Calculated properties

* Mo3WPt6Au6 [I4mm]: GGA-PBEsol (remark: doubtful: it includes the strain energy of another functional's geometry) excess enthalpy over a mechanical mixture of P4mm Mo2Pt3Au3 and P4mm W2Pt3Au3 -9.023 meV per atom